{"formula": "amorphous La2Si2O7", "case": "reaction La-O + HCl → La-Cl + H-O of one molecule with one La-O bond, at one 2.16 Å bond picked for a low product, with the attacked La bonded to 6 O, and the leaving O to 3 La at angles of 127° and 138° to the bond, in the product", "xc": "r2SCAN+rVV10", "remark": "a learned potential made the glass; other bonds change too; the molecule falls apart with no barrier; the attacked bond doesn't fully break", "Bader charge of the attacked La [e]": 2.21, "Bader charge of the leaving O [e]": -1.33, "Bader charge of the molecule's Cl [e]": -0.75, "Bader charge of the transferred H [e]": 0.61}